Simulation summary

crystal & system & method & remark & result \\
\hline
bare monoclinic-phase HfO₂ (001) substrate & C atom (in C4H10Al; bonded to 2 H, C and Al) of reacted AlEt3 (split into C4H10Al (on Hf and O) and C2H5 (on Hf)), areal coverage of 0.95 per square nanometer & r²SCAN ΔSCF on r²SCAN+rVV10 geometries & not checked against measurements; the surface is metastable, as it has a lower form; other products may be lower & XPS chemical shift of C 1s with respect to C bound to 2 H, C and Al in gaseous triethylaluminium -0.55 eV; initial-state C 1s binding-energy shift with respect to C bonded to 2 H, C and Al in the gas-phase AlEt3 molecule 0.45 eV; screening part of the C 1s shift with respect to C bonded to 2 H, C and Al in gaseous triethylaluminium -1.00 eV \\
(101) surface of α-cristobalite SiO₂ with a single-silanol density of 4.9 nm⁻² & C atom (in a molecule with no bond to the surface; bonded to O and 3 C) of intact adsorbed tBuOH, areal coverage of 0.61 per square nanometer & PBEsol ΔSCF on r²SCAN+rVV10 geometries & not checked against measurements & core-level C 1s binding-energy shift (relative to C bonded to O and 3 C in gaseous tBuOH) 0.23 eV \\
Ge(100)-p(2×2) (clean, buckled dimers) & C atom (bonded to H, O and 2 C) of intact adsorbed AlMe2(OiPr), areal coverage of 0.78 per square nanometer & PBEsol ΔSCF on r²SCAN+rVV10 geometries & not checked against measurements & C 1s CLS (zero at C attached to H, O and 2 C in gas-phase Me2AlOiPr) -0.74 eV \\
SiO₂ on the {0001} faces of 4H-SiC & C atom (bonded to 3 Si at 1.79 to 1.80 Å; 2.0 Å from the defect's centre; 5.9 Å into the 4H-SiC from the interface at the C face (000-1) of 4H-SiC) at a Si vacancy (charge -2; spin moment 2 μB; 3.8 Å into the 4H-SiC from the interface at the C face (000-1) of 4H-SiC) in a stack & HSE06 ΔSCF & atoms' shifts narrowly missed their lab check; one small model of the interface; the mean of any spin-split line & C 1s BE shift vs. the same atom without the defect -2.62 eV \\
pristine (1-102) facet of α-phase Al₂O₃ & C atom (in C2H5S; bonded to 2 H, C and S) of reacted EtSH (split into C2H5S (on Al) and H (on O)), areal coverage of 0.82 per square nanometer & PBEsol ΔSCF on r²SCAN+rVV10 geometries & not checked against measurements; other products may be lower & ΔBE(C 1s) relative to C bonded to 2 H, C and S in gaseous C2H5SH -1.26 eV \\
ZrO₂(-111) (monoclinic, hydroxylated, bridging OH at 4.5 nm⁻²) & C atom (bonded to N and 3 C; one of 2 alike) of intact adsorbed SiH2(NHtBu)2, areal coverage of 0.75 per square nanometer & HSE06 ΔSCF on r²SCAN+rVV10 geometries & not checked against measurements; a bond of the surface opens & core-level C 1s binding-energy shift (relative to C bonded to N and 3 C in gaseous SiH2(NHtBu)2) -0.78 eV \\
pristine MgO(100) & C atom (in C4F5; bonded to C and F, and to O of the surface) of reacted hexafluorobutadiene (split into C4F5 (on Mg and O) and F (on Mg)), areal coverage of 0.71 per square nanometer & HSE06 ΔSCF on r²SCAN+rVV10 geometries & not checked against measurements; other products may be lower & chemical shift ΔEb of the carbon 1s binding energy relative to carbon bonded to 2 fluorine atoms and to carbon in C₄F₆ vapour -2.91 eV \\
hydroxylated anatase TiO₂(001) slab with 4.7 terminally bound OH per nm² of surface & C atom (in C12H30N3Ti; bonded to 2 H, N and C; one of 6 alike) of the adsorbed product of the step O-H* + Ti(NEt2)4 → O-Ti(NEt2)3* + HNEt2, areal coverage of 0.78 per square nanometer & PBEsol ΔSCF on r²SCAN+rVV10 geometries & not checked against measurements; the real surface's full reconstruction is left out; the product may have lower forms & core-level C 1s binding-energy shift (relative to C bonded to 2 H, N and C in gaseous Ti(NEt2)4) -0.04 eV \\
OH/H₂O-terminated GaN(0001) (3:1, one adsorbate on each top Ga atom) & C atom (in C6H8N, which has no bond to the surface; bonded to 2 C and N) of reacted aniline (turned into C6H8N (with H from the slab, with no bond to the surface)), areal coverage of 0.95 per square nanometer & HSE06 ΔSCF on r²SCAN+rVV10 geometries & not checked against measurements; the slab has an unscreened polarization field; the surface is metastable, as it has a lower form; other products may be lower & C 1s core-level shift relative to C bonded to N and 2 C in gas-phase aniline -0.02 eV \\
bare (0001)-oriented β-Si₃N₄ surface & C atom (bonded to 3 H and C; 3.3 Å above the adsorbate-free surface's top heavy atom; one of 5 alike) of intact adsorbed SiH2(NHtBu)2, areal coverage of 0.67 per square nanometer & PBEsol ΔSCF on r²SCAN+rVV10 geometries & not checked against measurements; the surface is metastable, as it has a lower form; partly dissociated, with a bond stretched by over 18%; at best metastable, as a reacted form is lower & core-level C 1s binding-energy shift (relative to C bonded to 3 H and C in gaseous SiH2(NHtBu)2) 0.36 eV \\
F-covered AlN(0001) (3 F per 4 topmost Al) & C atom (in CH3; bonded to 3 H, and to Al of the surface) of reacted GaMe3 (split into C2H6Ga (on Al and F) and CH3 (on Al)), areal coverage of 1.00 per square nanometer & PBEsol ΔSCF on r²SCAN+rVV10 geometries & not checked against measurements; the slab has an unscreened polarization field; other products may be lower & shift in carbon 1s binding energy from that of carbon bonded to 3 H and Ga in trimethylgallium vapour -1.05 eV \\
bare W(110) & C atom (bonded to 3 H and C) of intact adsorbed Si(nPr)Cl3, coverage 0.88 per nm² & RPBE ΔSCF on r²SCAN+rVV10 geometries & not checked against measurements; at best metastable, as a reacted form is lower & core-level C 1s binding-energy shift (relative to C bonded to 3 H and C in gaseous Si(nPr)Cl3, after adding the adsorbate-free surface's work function) -1.26 eV \\
H–Si(100)(2×1) with one Si–H bond per dimer atom & C atom (in C11H21O2; bonded to 3 H and C; one of 6 alike) of reacted 2,2,6,6-tetramethyl-3,5-heptanedione (enol) (turned into C11H21O2 (with H from the slab, on Si)), areal coverage of 0.42 per square nanometer & r²SCAN ΔSCF on r²SCAN+rVV10 geometries & not checked against measurements; other products may be lower & core-level C 1s binding-energy shift (relative to C bonded to 3 H and C in gaseous Hthd, a mean over 6 such atoms) -0.95 eV; initial-state part of the C 1s shift (relative to C bonded to 3 H and C in gaseous Hthd, a mean over 6 such atoms) -0.14 eV; final-state (screening) part of the C 1s shift (relative to C bonded to 3 H and C in gaseous Hthd, a mean over 6 such atoms) -0.81 eV \\
pristine Ru(0001) & C atom (bonded to H and 2 C, and to Ru of the surface; one of 2 alike) of intact adsorbed HfCp2Me2, areal coverage of 0.99 per square nanometer & PBEsol ΔSCF on r²SCAN+rVV10 geometries & not checked against measurements; partly dissociated, with a bond stretched by over 18% & core-level C 1s binding-energy shift (relative to C bonded to H, 2 C and Hf in gaseous HfCp2Me2, after adding the adsorbate-free surface's work function) -0.87 eV \\